Calculated properties

Crystal & Space group & Case & Functional & Remark & Energy of substitution [eV] \\
\hline
bismuth selenoiodide & No. 62 & tellurium-for-iodine substitution (Te(I)), 1/8 substitution & PET-OMat-S+D3(BJ) (machine-learned potential) & - & 1.5 \\
PdAuSn₄ & No. 123 & indium-for-tin substitution (In(Sn)), 1/16 substitution & HSE06 hybrid DFT & doubtful: it includes the strain energy of another functional's geometry & -0.3 \\
SrPt₃P & No. 12 & aluminum-for-platinum substitution (Al(Pt)) (12-fold site), 1/18 substitution & GGA-PBEsol & - & 0.1 \\
Ca₄MgAg₃ & No. 123 & lithium-for-silver substitution (Li(Ag)) (site 2 of 3), 1/12 substitution & MACE-MPA-0 (machine-learned potential) & - & 0.5 \\
PtN2 & Pa-3 & Sc substituting for Pt, 1 in 8 & MACE-MPA-0 (machine-learned potential) & - & -3.6 \\
cobalt distannide & No. 140 & aluminum-for-cobalt substitution (Al(Co)), 1/8 substitution & r2SCAN meta-GGA & - & 0.4 \\
indium monosulfide & No. 58 & hafnium-for-indium substitution (Hf(In)), 1/16 substitution & GGA-PBEsol & doubtful & -1.4 \\
CuIn2AsS2 & I-4m2 & Cl substituting for S, 1 in 10 & r2SCAN+D4 & - & 0.6 \\
zinc sulphide & No. 156 & iron-for-zinc substitution (Fe(Zn)) (site 1 of 8), 1/24 substitution & GGA-PBEsol & - & 1.6 \\
Ba₂MgAu₄Si₃ & No. 115 & arsenic-for-silicon substitution (As(Si)) (4-fold site), 1/12 substitution & rev-vdW-DF2 & doubtful: it includes the strain energy of another functional's geometry & -0.6 \\
Np₂Pt₂In & No. 127 & hafnium-for-neptunium substitution (Hf(Np)), 1/12 substitution & PET-OMat-S (machine-learned potential) & not the ground state & -0.8 \\
Cu₂ZnGeTe₄ & No. 82 & hafnium-for-copper substitution (Hf(Cu)) (site 2 of 2), 1/8 substitution & DFT-LDA & doubtful: it includes the strain energy of another functional's geometry & 0.5 \\
RuPt & No. 12 & palladium-for-platinum substitution (Pd(Pt)), 1/18 substitution & BEEF-vdW & doubtful: it includes the strain energy of another functional's geometry & 0.1 \\
lutetium stannate & No. 227 & cadmium-for-lutetium substitution (Cd(Lu)), 1/8 substitution & MACE-MPA-0 (machine-learned potential) & - & 7.2 \\
In₄GaAl₂N₇ & No. 8 & lead-for-indium substitution (Pb(In)) (site 1 of 4), 1/8 substitution & DFT-LDA & doubtful: it includes the strain energy of another functional's geometry & 2.1 \\
LiO₈ & No. 2 & potassium-for-lithium substitution (K(Li)), 1/4 substitution & rVV10 & - & 0.0 \\